First-principles data

DFT (r2SCAN) predicts that a fluorine–nitrogen defect pair (F_O–N_O) in ordered Hf0.5Zr0.5O2 in Pc, no. 7 (an ordered alloy, in its lowest form at each charge) (remark: the supercell may bias an open shell's anisotropy; not checked against measurements) has a lowest eigenvalue of the elastic dipole tensor in charge state -1, with the Fermi level at the VBM (positive for lattice expansion) of 0.9 eV, a middle of the three eigenvalues of the elastic dipole P, charge state q = -1, Fermi level pinned at the VBM, P > 0 for expansion of 7.0 eV and a maximum principal elastic dipole, charge -1, E_F − E_VBM = 0 (positive for expansion) of 12.3 eV.

transition-state theory on ωB97M-V//r²SCAN+rVV10 gives tricarbonyl(trimethylenemethane)ruthenium adsorbed on a full inhibitor layer of trimethoxy(propyl)silane (bound by Si(nPr)(OMe)3 + H* → SiC5H13O2* + CH4O; 1.6 per nm²), less one molecule per cell, on a-Ta2O5 (4.7 OH/nm²) (1.27 nm² cell) (remark: not checked against measurements; one patch of a glass that a learned potential made; the slab has a lower form; with estimated vibrations) an Arrhenius activation energy of molecular desorption at 250 °C of 0.65 eV, a log10 of the molecular desorption rate constant in s⁻¹ at 150 °C of 9.8, a log10 of the molecular desorption rate constant in s⁻¹ at 250 °C of 11.3 and a log10 of the molecular desorption rate constant in s⁻¹ at 350 °C of 12.3.

r²SCAN-D4//PBE0-D3(BJ) gives the gas-phase reaction AlH3(NEtMe2) → AlH(NEtMe2) + H2 (remark: not checked against measurements) a one-step enthalpic barrier at 298 K of 248.6 kJ mol⁻¹.

B2GP-PLYP-D3(BJ)//ωB97X-D3(BJ) gives the electron-attachment-induced cleavage of vapor-phase PHBr into neutral PH and the atomic bromine anion (remark: not checked against measurements) a thermochemical onset at 0 K of -0.56 eV.

PBE0-D3(BJ)//ωB97X-D3(BJ) predicts that the gas-phase dissociative ionization e⁻ + SiCpF3 → SiF3⁺ + Cp + 2 e⁻ (remark: not checked against measurements) has a thermochemical onset at 0 K of 12.59 eV.

binary-encounter-Bethe (BEB) theory on Hartree-Fock orbitals with an ωB97M-V threshold predicts that gaseous TaBr5 (name: tantalum pentabromide) (remark: not checked against measurements; Hartree-Fock's electronic state may differ from DFT's) has a total cross section for ionization by electron impact at 12 eV of 0.824 Å², a total cross section for ionization by electron impact at 15 eV of 3.94 Å², a total cross section for ionization by electron impact at 20 eV of 10.1 Å², a total cross section for ionization by electron impact at 30 eV of 17.2 Å², a total cross section for ionization by electron impact at 50 eV of 22.1 Å² and a total cross section for ionization by electron impact at 70 eV of 22.6 Å².

PBEsol ΔSCF on r²SCAN+rVV10 geometries gives a surface Ru atom (bonded to 9 Ru, and to C and Hf of the adsorbate; 0.1 Å above the adsorbate-free surface's top heavy atom) beside reacted HfCp2Me2 (split into C11H13Hf (on Ru) and CH3 (on Ru)) on clean Ru(0001) surface (coverage 0.99 per nm²) (remark: its lab check passed, but had no case like this; other products may be lower) a Ru 3d5/2 core-level binding energy relative to E_F (calibrated against one experimental peak) of 279.77 eV and a ΔE_B(Ru 3d5/2) relative to the substrate line of -0.22 eV.

optB88-vdW//rev-vdW-DF2 gives SiHCl* → SiH* + Cl* on Cu(111) (remark: not checked against measurements) a reaction energy at infinite separation of the adsorbed species of -0.02 eV.

DFT (r2SCAN) predicts that a regular Si-O bond near the interface of amorphous SiO2 on amorphous InGaZnO4 (model 2) (2.1 Å into the amorphous SiO2 from interface 1, total charge 0, reaction: Si-O + H2 → Si-H + H-O) (remark: one path at one site in one model; may include a change elsewhere in the stack; the reactants have a lower arrangement; not checked against measurements) has a formation energy of the initial state from the neutral site and gas-phase H2 of 0.15 eV.

HISS predicts that O-site N in amorphous Ga-Zn mixed oxide ([Ga]:[Zn] = 1:1) (at an O site originally bonded to Ga at 1.84 Å, Ga at 1.89 Å, Zn at 1.91 Å) (remark: a learned potential made the glass; not checked against measurements, and a related check on crystals missed; a single hole may be bound too weakly; one site in one model) has a (+/0) charge transition level below the CBM of 2.11 eV, a (0/-) charge transition level below the CBM of 1.43 eV, a (+/0) charge transition level above the VBM of 1.98 eV and a (0/-) charge transition level above the VBM of 2.67 eV.

ωB97M-V//ωB97X-D3(BJ) predicts that the gas-phase dissociative ionization e⁻ + Ir(allyl)(CO)2 → Ir(allyl)(CO) + CO⁺ + 2 e⁻ (remark: not checked against measurements) has a thermochemical onset at 0 K of 16.65 eV.

HSE06 (relaxed in HSE06) gives O-site F in amorphous In-Ga mixed oxide ([In]:[Ga] = 2:1) (at an O site originally bonded to Ga at 1.87 Å, Ga at 1.92 Å, In at 2.24 Å) (remark: a learned potential made the glass; not checked against measurements; one site in one model; may include the glass's own relaxation; includes a lasting rearrangement of the glass) a (+/-) charge transition level below the CBM of -0.71 eV.

r²SCAN+rVV10 predicts that polar orthorhombic (Pca21) Hf0.5Zr0.5O2 with V on 12.5% of the cation sites and N on 6.25% of the anion sites (stress-free, one quasi-random Hf14Zr14V4O60N4 cell, uniform polarization reversal through the tetragonal structure) (remark: the tetragonal structure is distorted) has an average anion displacement during polarization switching, measured against the cations of 0.409 Å and an effective charge of an anion over its travel of -1.92 e.

HSE06 on r²SCAN geometries gives an O atom (bonded to 1 In, 1 Ga and 1 Zn at 1.78 to 2.05 Å) in underdense amorphous InGaZnO4 of density 4.75 g/cm³ (defect-free, quenched sample 3) (remark: such values missed their lab check; a learned potential made the glass) an oxygen-17 quadrupolar coupling C_Q of 4.89 MHz.

harmonic transition-state theory on RPBE//rev-vdW-DF2 gives the reaction Ni(dmap)2* + O* → Ni(CH3N(CH3)CH2C(CH3)O)(dmap)* + OH* on Ni(111) (dmap: 1-dimethylamino-2-propoxide) a log10 k_fwd (s⁻¹ per site, unit coverages) at 200 °C of 0.7, a log10 k_fwd (s⁻¹ per site, unit coverages) at 300 °C of 3.0, a log10 k_fwd (s⁻¹ per site, unit coverages) at 400 °C of 4.7 and a log10 of the backward rate constant in site⁻¹ s⁻¹ at 300 °C and unit coverages of 7.7.

rev-vdW-DF2 gives the band of the bend of OH bonded to Si (mixed with the Si-O stretch of OH bonded to Si; motion of the slab's own bonds; the higher in wavenumber of 2 such; 4 modes per cell) at the reacting site before the step O-H* + SiPh(OMe)3 → O-SiPh(OMe)2* + MeOH on hydroxylated α-cristobalite SiO2(101) (single silanols, 4.9 OH/nm²) (1.6 nm² cell) (remark: such values missed their lab check in r2SCAN+rVV10) a harmonic vibrational frequency (intensity-weighted average) of 954 cm⁻¹.

hybrid DFT (HSE06) predicts that NiRhP in P4/nmm (r2SCAN structure) has a ⟨v_F⟩ of 7.91 ×10⁵ m/s.

ωB97M-V//r²SCAN+rVV10 predicts that HfCp(NMe2)3 adsorbed on fluorinated monoclinic HfO2(001), with 7.6 bridging F per nm² (coverage 0.95 per nm², intact) (remark: not checked against measurements; one of several forms of this termination; the surface is metastable, as it has a lower form) has an adsorption energy (negative if bound) of -2.70 eV.

r²SCAN+rVV10 gives atomic F adsorbed on hydroxylated hexagonal La2O3(0001), with 10.0 OH per nm² (coverage 0.83 per nm²) (remark: one of several forms of this termination; the surface is metastable, as it has a lower form) a shortest F-La bond length between adsorbate and surface of 2.38 Å and an O-H(surf)···F hydrogen bond length (shortest, H···F) of 1.90 Å.

ωB97X-D3(BJ) gives gaseous Zr(OMe)4(CO)⁺ (doublet, cation of: carbonyltetramethoxozirconium) a length of the shortest bond between central Zr and ligand O of 1.902 Å, a longest Zr–O distance from the central atom to a ligand of 2.259 Å, a zirconium–carbon distance (centre to ligand) of 2.530 Å, a smallest carbon–zirconium–oxygen angle of 86 deg, a widest C–Zr–O angle of 179 deg and a smallest O–Zr–O bond angle of 92 deg.

ωB97M-V//PBE0-D3(BJ) gives the gas-phase reaction TeMe2 → TeMe + Me (remark: spin-orbit coupling is treated only roughly) a BDE at 298 K of 216.7 kJ mol⁻¹, a Gibbs free energy of reaction at 298 K and 1 bar of 174 kJ mol⁻¹, a Gibbs free energy of reaction at 500 K and 1 bar of 144 kJ mol⁻¹ and a Gibbs free energy of reaction at 700 K and 1 bar of 114 kJ mol⁻¹.

ωB97M-V//ωB97X-D3(BJ) predicts that the gas-phase dissociative ionization e⁻ + SiH(OMe)3 → Si(OMe)3 + H⁺ + 2 e⁻ (remark: not checked against measurements) has a thermochemical onset at 0 K of 17.62 eV.

rev-vdW-DF2//r²SCAN+rVV10 predicts that the reaction O-H* + Hf(NMe2)4 → O-Hf(NMe2)3* + HNMe2 (with further changes of bonds; Hf(NMe2)4 = tetrakis(dimethylamido)hafnium) on a-Si2N2O with NH2, OH and NH surface densities of 1.7, 3.4 and 3.4 nm⁻² (1.18 nm² cell) (remark: r2SCAN+rVV10 missed its lab check on barriers; its edge-sharing tetrahedra may be unusually reactive; one patch of a glass that a learned potential made; the slab has a lower form) has a transition-state energy referenced to the reactants at infinite separation of -1.14 eV and a largest barrier from a minimum on the path itself of 0.18 eV.

PBE0-D3(BJ)//ωB97X-D3(BJ) gives the gas-phase dissociative electron attachment e⁻ + SbCl2(SMe) → SbCl(SMe)⁻ + Cl (remark: not checked against measurements) a thermochemical onset at 0 K of 1.58 eV.